Relaxed structures from a DFT study of In on Ga's site at the Ga core of the Lomer edge dislocation in GaP (F-43m)

They can include metastable forms and reference structures, such as a clean host or a free molecule. Learned potentials proposed many of the starting structures, and made any amorphous part.

The defect in the dipole's cell (Ga279InP280, charge -2), relaxed in r2SCAN:
560
Lattice="19.1433 -19.3605 -1.9294 19.1434 19.3605 1.9258 0 0 15.4207" pbc="T T T"
Ga 19.16 -17.296 -0.002
P 21.181 -15.919 -0.003
P 17.376 -15.842 -0.002
Ga 19.667 -11.759 -0.002
Ga 23.494 -11.809 -0.002
Ga 15.91 -11.668 -0.002
Ga 12.146 -11.511 -0.001
P 25.492 -10.471 -0.003
P 21.603 -10.38 -0.001
P 10.207 -10.254 -0.002
P 14.077 -10.259 -0.002
P 17.824 -10.333 -0.002
Ga 8.287 -6.422 0.005
Ga 12.121 -6.412 0
Ga 15.886 -6.317 0.005
Ga 19.607 -6.217 -0.001
Ga 23.47 -6.206 -0.002
Ga 27.392 -6.15 -0.003
Ga 31.309 -6.15 -0.003
P 10.199 -5.169 0.005
P 6.449 -5.032 0.007
P 13.969 -5.036 0.01
P 17.667 -4.84 -0.001
P 21.484 -4.826 -0.002
P 25.373 -4.777 -0.001
P 33.328 -4.775 -0.004
P 29.351 -4.701 -0.003
Ga 8.998 -1.187 0.003
Ga 11.423 -1.194 0.033
Ga 5.313 -0.791 0
Ga 15.1 -0.788 -0.001
Ga 1.454 -0.709 0
Ga 18.961 -0.709 -0.002
Ga 22.853 -0.666 -0.001
Ga 35.849 -0.664 -0.004
Ga 26.78 -0.586 -0.003
Ga 31.92 -0.585 -0.003
P 18.778 -18.643 1.925
Ga 21.395 -14.552 1.925
Ga 17.597 -14.491 1.926
P 23.406 -13.206 1.925
P 19.555 -13.123 1.925
P 15.837 -12.991 1.925
Ga 10.208 -8.967 1.927
Ga 14.07 -8.968 1.927
Ga 17.834 -8.997 1.928
Ga 21.611 -8.991 1.926
Ga 25.489 -9.039 1.925
P 8.269 -7.71 1.93
P 12.142 -7.704 1.927
P 15.955 -7.631 1.931
P 19.698 -7.588 1.926
P 23.543 -7.613 1.926
P 27.414 -7.586 1.925
Ga 10.206 -3.883 1.928
Ga 6.572 -3.715 1.929
Ga 13.846 -3.715 1.929
Ga 17.477 -3.479 1.926
Ga 21.305 -3.448 1.925
Ga 25.249 -3.371 1.926
Ga 33.451 -3.37 1.924
Ga 29.35 -3.255 1.924
P 8.449 -2.43 1.928
P 11.966 -2.434 1.947
P 4.912 -2.129 1.928
P 15.504 -2.127 1.926
P 19.296 -2.061 1.926
P 23.162 -2.033 1.926
P 35.54 -2.031 1.924
P 27.169 -1.927 1.925
P 31.531 -1.927 1.925
Ga 7.858 1.831 1.927
Ga 12.564 1.834 1.927
Ga 3.881 2.015 1.928
Ga 16.536 2.017 1.926
Ga 20.399 2.064 1.926
Ga 24.156 2.129 1.925
Ga 34.545 2.129 1.925
Ga 27.699 2.557 1.927
Ga 31.001 2.557 1.923
P 10.21 2.979 1.927
P 5.989 3.328 1.927
P 14.431 3.334 1.927
P 18.38 3.444 1.927
P 22.182 3.519 1.925
P 25.757 3.769 1.925
P 32.943 3.769 1.924
P 29.35 4.109 1.925
Ga 8.271 7.407 1.927
Ga 12.146 7.41 1.928
Ga 16.07 7.56 1.931
Ga 19.892 7.604 1.926
Ga 23.647 7.693 1.925
Ga 27.413 7.849 1.925
P 10.208 8.87 1.927
P 14.068 8.893 1.928
P 17.959 8.988 1.928
P 21.735 9.031 1.926
P 25.481 9.101 1.924
Ga 23.674 13.048 1.929
Ga 19.951 13.145 1.926
Ga 16.089 13.157 1.927
P 18.075 14.536 1.927
P 21.89 14.522 1.927
Ga 19.16 -17.296 3.853
P 21.181 -15.918 3.852
P 17.376 -15.842 3.854
Ga 19.67 -11.762 3.853
Ga 23.494 -11.809 3.852
Ga 15.911 -11.669 3.853
Ga 12.146 -11.513 3.854
P 25.492 -10.471 3.852
P 21.603 -10.38 3.853
P 10.207 -10.257 3.854
P 14.077 -10.262 3.854
P 17.827 -10.337 3.853
Ga 8.292 -6.417 3.855
Ga 12.122 -6.413 3.854
Ga 15.881 -6.31 3.854
Ga 19.605 -6.217 3.853
Ga 23.469 -6.205 3.853
Ga 27.392 -6.149 3.853
Ga 31.309 -6.149 3.852
P 10.205 -5.164 3.854
P 6.456 -5.024 3.855
P 13.961 -5.026 3.854
P 17.665 -4.838 3.854
P 21.482 -4.826 3.853
P 25.372 -4.776 3.854
P 33.329 -4.775 3.851
P 29.351 -4.7 3.853
Ga 8.996 -1.188 3.854
Ga 11.418 -1.186 3.854
Ga 5.317 -0.788 3.855
Ga 15.098 -0.787 3.854
Ga 1.456 -0.708 3.855
Ga 18.959 -0.709 3.853
Ga 22.851 -0.665 3.854
Ga 35.851 -0.664 3.851
Ga 26.779 -0.586 3.852
Ga 31.921 -0.585 3.853
P 7.422 0.514 3.854
P 12.993 0.515 3.854
P 3.514 0.668 3.856
P 16.901 0.67 3.853
P 20.782 0.717 3.854
P 24.653 0.809 3.853
P 34.048 0.809 3.852
P 28.233 1.285 3.854
P 30.467 1.285 3.851
Ga 10.209 4.446 3.854
Ga 6.151 4.712 3.855
Ga 14.267 4.716 3.854
Ga 18.165 4.811 3.854
Ga 21.96 4.87 3.852
Ga 25.657 5.088 3.853
Ga 33.043 5.087 3.851
Ga 29.351 5.353 3.852
P 8.249 5.961 3.854
P 12.168 5.963 3.854
P 16.155 6.159 3.854
P 20.005 6.24 3.853
P 23.72 6.37 3.852
P 27.419 6.568 3.852
P 31.282 6.568 3.852
Ga 10.208 10.317 3.854
Ga 14.07 10.325 3.855
Ga 17.95 10.377 3.854
Ga 21.726 10.367 3.855
Ga 25.485 10.389 3.855
P 23.606 11.734 3.856
P 12.144 11.775 3.855
P 16.016 11.751 3.854
P 19.862 11.777 3.854
Ga 18.254 15.914 3.854
Ga 22.081 15.882 3.854
P 20.262 17.3 3.854
P 18.776 -18.643 5.78
Ga 21.394 -14.551 5.78
Ga 17.597 -14.491 5.781
P 23.404 -13.204 5.779
P 19.554 -13.123 5.782
P 15.837 -12.99 5.781
Ga 10.208 -8.967 5.781
Ga 14.07 -8.968 5.781
Ga 17.834 -8.998 5.779
Ga 21.612 -8.991 5.781
Ga 25.489 -9.039 5.78
P 8.269 -7.71 5.779
P 12.142 -7.704 5.781
P 15.955 -7.631 5.777
P 19.698 -7.588 5.78
P 23.543 -7.613 5.78
P 27.414 -7.587 5.78
Ga 10.206 -3.883 5.78
Ga 6.572 -3.714 5.781
Ga 13.846 -3.715 5.78
Ga 17.477 -3.479 5.781
Ga 21.305 -3.448 5.78
Ga 25.249 -3.371 5.781
Ga 33.451 -3.37 5.779
Ga 29.35 -3.255 5.781
P 8.449 -2.429 5.781
P 11.965 -2.434 5.763
P 4.912 -2.128 5.782
P 15.503 -2.127 5.781
P 19.296 -2.061 5.781
P 23.162 -2.033 5.781
P 35.54 -2.031 5.779
P 27.169 -1.927 5.78
P 31.531 -1.927 5.78
Ga 7.858 1.832 5.782
Ga 12.564 1.834 5.782
Ga 3.881 2.015 5.783
Ga 16.536 2.018 5.78
Ga 20.399 2.064 5.781
Ga 24.156 2.129 5.78
Ga 34.545 2.129 5.78
Ga 27.699 2.558 5.782
Ga 31.001 2.558 5.778
P 10.209 2.979 5.782
P 5.989 3.329 5.782
P 14.431 3.334 5.781
P 18.38 3.444 5.782
P 22.182 3.52 5.781
P 25.757 3.769 5.781
P 32.943 3.769 5.779
P 29.35 4.11 5.78
Ga 8.271 7.407 5.782
Ga 12.146 7.41 5.781
Ga 16.069 7.559 5.778
Ga 19.89 7.603 5.78
Ga 23.645 7.689 5.781
Ga 27.412 7.847 5.78
P 10.208 8.87 5.781
P 14.068 8.892 5.781
P 17.959 8.987 5.779
P 21.734 9.028 5.781
P 25.479 9.095 5.78
Ga 19.954 13.146 5.782
Ga 23.679 13.053 5.781
Ga 16.09 13.158 5.782
P 18.077 14.537 5.782
P 21.894 14.523 5.781
Ga 19.157 -17.296 7.708
P 21.177 -15.917 7.707
P 17.374 -15.841 7.709
Ga 19.667 -11.76 7.709
Ga 23.494 -11.81 7.708
Ga 15.91 -11.668 7.709
Ga 12.146 -11.511 7.71
P 25.492 -10.471 7.707
P 21.603 -10.38 7.709
P 10.207 -10.254 7.71
P 14.077 -10.259 7.709
P 17.824 -10.333 7.709
Ga 8.287 -6.422 7.705
Ga 12.12 -6.412 7.708
Ga 15.887 -6.317 7.702
Ga 19.607 -6.217 7.708
Ga 23.47 -6.206 7.708
Ga 27.392 -6.151 7.708
Ga 31.309 -6.15 7.707
P 10.199 -5.168 7.704
P 6.449 -5.032 7.702
P 13.969 -5.037 7.698
P 17.667 -4.84 7.708
P 21.484 -4.826 7.708
P 25.373 -4.777 7.709
P 33.328 -4.776 7.706
P 29.351 -4.702 7.708
Ga 8.998 -1.186 7.705
Ga 11.423 -1.193 7.676
Ga 5.314 -0.79 7.709
Ga 15.1 -0.787 7.708
Ga 1.454 -0.709 7.71
Ga 18.961 -0.709 7.708
Ga 22.852 -0.665 7.709
Ga 35.849 -0.664 7.706
Ga 26.78 -0.586 7.707
Ga 31.92 -0.585 7.708
P 7.42 0.511 7.708
P 12.993 0.514 7.708
P 3.512 0.668 7.71
P 16.903 0.67 7.708
P 20.783 0.717 7.709
P 24.654 0.809 7.708
P 34.047 0.809 7.707
P 28.233 1.286 7.709
P 30.467 1.285 7.706
Ga 10.21 4.445 7.711
Ga 6.15 4.715 7.708
Ga 14.276 4.733 7.698
Ga 18.168 4.812 7.708
Ga 21.961 4.87 7.708
Ga 25.658 5.088 7.708
Ga 33.043 5.088 7.707
Ga 29.351 5.353 7.708
P 8.249 5.961 7.71
P 12.169 5.965 7.708
P 16.164 6.168 7.704
P 20.007 6.242 7.708
P 23.721 6.37 7.709
P 27.42 6.568 7.708
P 31.282 6.568 7.708
Ga 10.208 10.315 7.709
Ga 14.071 10.323 7.709
Ga 17.948 10.373 7.708
Ga 21.726 10.367 7.707
Ga 25.485 10.388 7.706
P 23.605 11.734 7.705
P 12.145 11.774 7.709
P 16.016 11.75 7.709
P 19.861 11.775 7.708
Ga 18.254 15.914 7.709
Ga 22.081 15.882 7.708
P 20.262 17.3 7.708
P 18.765 -18.642 9.636
Ga 21.393 -14.552 9.636
Ga 17.596 -14.491 9.637
P 23.404 -13.206 9.635
P 19.553 -13.122 9.637
P 15.836 -12.99 9.636
Ga 10.208 -8.963 9.637
Ga 14.07 -8.966 9.637
Ga 17.831 -8.993 9.637
Ga 21.611 -8.991 9.636
Ga 25.489 -9.039 9.635
P 8.272 -7.702 9.639
P 12.142 -7.7 9.637
P 15.951 -7.624 9.637
P 19.698 -7.587 9.636
P 23.543 -7.613 9.636
P 27.414 -7.587 9.635
Ga 10.206 -3.884 9.628
Ga 6.557 -3.726 9.627
Ga 13.861 -3.729 9.623
Ga 17.482 -3.48 9.636
Ga 21.307 -3.448 9.635
Ga 25.251 -3.372 9.636
Ga 33.45 -3.37 9.634
Ga 29.35 -3.255 9.634
P 11.981 -2.468 9.553
P 8.433 -2.445 9.619
P 4.903 -2.132 9.634
P 15.509 -2.13 9.634
P 19.301 -2.062 9.635
P 23.164 -2.033 9.636
P 35.537 -2.032 9.633
P 27.17 -1.928 9.635
P 31.529 -1.927 9.635
Ga 7.845 1.831 9.633
Ga 12.589 1.867 9.618
Ga 3.874 2.015 9.637
Ga 16.544 2.02 9.634
Ga 20.403 2.064 9.637
Ga 24.158 2.128 9.636
Ga 34.543 2.128 9.635
Ga 27.699 2.558 9.637
Ga 31.001 2.558 9.634
P 10.213 2.978 9.639
P 5.982 3.332 9.635
P 14.45 3.359 9.62
P 18.385 3.446 9.636
P 22.185 3.52 9.636
P 25.758 3.77 9.636
P 32.942 3.769 9.635
P 29.35 4.109 9.636
Ga 8.271 7.407 9.637
Ga 12.148 7.409 9.636
Ga 16.068 7.556 9.636
Ga 19.892 7.603 9.636
Ga 23.647 7.693 9.637
Ga 27.413 7.849 9.636
P 10.208 8.868 9.637
P 14.069 8.892 9.637
P 17.958 8.985 9.636
P 21.735 9.03 9.636
P 25.481 9.101 9.637
Ga 23.673 13.048 9.632
Ga 19.951 13.144 9.636
Ga 16.089 13.157 9.636
P 18.075 14.536 9.636
P 21.89 14.521 9.635
Ga 19.156 -17.296 11.563
P 21.177 -15.917 11.564
P 17.374 -15.841 11.564
Ga 19.667 -11.76 11.564
Ga 23.494 -11.81 11.563
Ga 15.91 -11.668 11.564
Ga 12.145 -11.511 11.565
P 25.492 -10.471 11.562
P 21.603 -10.38 11.564
P 10.207 -10.253 11.565
P 14.076 -10.259 11.564
P 17.824 -10.333 11.564
Ga 8.295 -6.408 11.565
Ga 12.121 -6.409 11.564
Ga 15.879 -6.307 11.564
Ga 19.606 -6.217 11.564
Ga 23.469 -6.206 11.563
Ga 27.392 -6.15 11.563
Ga 31.309 -6.15 11.563
P 10.21 -5.152 11.565
P 6.453 -5.023 11.565
P 13.96 -5.021 11.564
P 17.667 -4.839 11.564
P 21.483 -4.826 11.563
P 25.373 -4.777 11.564
P 33.329 -4.776 11.562
P 29.351 -4.7 11.563
Ga 8.828 -1.206 11.565
In 11.358 -1.076 11.566
Ga 5.269 -0.792 11.565
Ga 15.14 -0.791 11.565
Ga 1.438 -0.71 11.566
Ga 18.976 -0.708 11.564
Ga 22.858 -0.666 11.564
Ga 35.843 -0.664 11.562
Ga 26.781 -0.586 11.563
Ga 31.918 -0.586 11.563
P 7.339 0.539 11.565
P 13.134 0.637 11.565
P 3.482 0.673 11.566
P 16.93 0.675 11.563
P 20.794 0.719 11.564
P 24.659 0.809 11.563
P 34.043 0.809 11.563
P 28.233 1.285 11.565
P 30.467 1.285 11.561
Ga 10.212 4.447 11.565
Ga 6.15 4.713 11.566
Ga 14.271 4.72 11.564
Ga 18.168 4.811 11.565
Ga 21.962 4.87 11.563
Ga 25.658 5.088 11.564
Ga 33.043 5.088 11.562
Ga 29.351 5.353 11.563
P 8.249 5.96 11.565
P 12.17 5.964 11.565
P 16.159 6.161 11.565
P 20.007 6.241 11.564
P 23.721 6.371 11.564
P 27.42 6.569 11.563
P 31.282 6.569 11.563
Ga 10.208 10.315 11.565
Ga 14.071 10.323 11.565
Ga 17.949 10.373 11.564
Ga 21.728 10.369 11.564
Ga 25.488 10.394 11.564
P 23.607 11.737 11.563
P 12.145 11.774 11.565
P 16.016 11.75 11.564
P 19.861 11.775 11.564
Ga 18.25 15.913 11.564
Ga 22.074 15.879 11.562
P 20.257 17.298 11.563
P 18.776 -18.643 13.491
Ga 21.393 -14.551 13.491
Ga 17.596 -14.491 13.492
P 23.404 -13.204 13.491
P 19.553 -13.122 13.492
P 15.837 -12.99 13.492
Ga 10.207 -8.963 13.492
Ga 14.07 -8.966 13.492
Ga 17.831 -8.993 13.491
Ga 21.611 -8.991 13.492
Ga 25.489 -9.039 13.49
P 8.272 -7.701 13.491
P 12.142 -7.7 13.492
P 15.952 -7.624 13.492
P 19.698 -7.587 13.491
P 23.543 -7.613 13.491
P 27.414 -7.587 13.49
Ga 10.206 -3.885 13.502
Ga 6.556 -3.727 13.503
Ga 13.861 -3.73 13.505
Ga 17.482 -3.48 13.492
Ga 21.307 -3.448 13.491
Ga 25.251 -3.372 13.492
Ga 33.45 -3.37 13.489
Ga 29.35 -3.255 13.491
P 8.433 -2.446 13.51
P 4.903 -2.132 13.496
P 15.509 -2.13 13.495
P 19.301 -2.062 13.492
P 23.164 -2.033 13.492
P 35.537 -2.032 13.489
P 27.17 -1.928 13.491
P 31.529 -1.928 13.491
Ga 7.846 1.831 13.497
Ga 12.589 1.866 13.511
Ga 3.874 2.015 13.494
Ga 16.544 2.019 13.493
Ga 20.404 2.064 13.492
Ga 24.158 2.128 13.491
Ga 34.543 2.128 13.49
Ga 27.699 2.558 13.492
Ga 31.001 2.558 13.489
P 10.213 2.978 13.49
P 5.982 3.332 13.495
P 14.45 3.358 13.509
P 18.386 3.447 13.493
P 22.185 3.521 13.492
P 25.758 3.77 13.491
P 32.942 3.769 13.49
P 29.35 4.11 13.49
Ga 8.271 7.407 13.492
Ga 12.148 7.409 13.493
Ga 16.068 7.555 13.493
Ga 19.892 7.604 13.491
Ga 23.647 7.693 13.491
Ga 27.413 7.85 13.491
P 10.208 8.868 13.492
P 14.069 8.892 13.493
P 17.958 8.985 13.491
P 21.735 9.03 13.491
P 25.481 9.1 13.491
Ga 19.952 13.145 13.491
Ga 23.678 13.052 13.491
Ga 16.089 13.157 13.492
P 18.075 14.536 13.492
P 21.891 14.522 13.491
P 11.981 -2.469 13.577
P 7.421 0.511 15.422
P 12.994 0.513 15.421
P 3.512 0.668 15.421
P 16.903 0.67 15.419
P 20.783 0.717 15.42
P 24.654 0.808 15.418
P 34.047 0.809 15.418
P 28.233 1.285 15.42
P 30.467 1.285 15.416
Ga 10.21 4.445 15.419
Ga 6.149 4.715 15.422
Ga 14.277 4.733 15.431
Ga 18.168 4.812 15.421
Ga 21.962 4.871 15.419
Ga 25.658 5.088 15.419
Ga 33.043 5.088 15.418
Ga 29.351 5.353 15.418
P 8.249 5.961 15.42
P 12.169 5.965 15.421
P 16.164 6.168 15.426
P 20.007 6.242 15.419
P 23.721 6.371 15.419
P 27.42 6.569 15.418
P 31.282 6.569 15.418
Ga 10.208 10.316 15.42
Ga 14.071 10.324 15.42
Ga 17.949 10.373 15.419
Ga 21.728 10.369 15.419
Ga 25.488 10.394 15.418
P 23.607 11.737 15.419
P 12.145 11.774 15.42
P 16.016 11.751 15.42
P 19.861 11.776 15.419
Ga 18.25 15.913 15.42
Ga 22.074 15.879 15.42
P 20.256 17.298 15.42
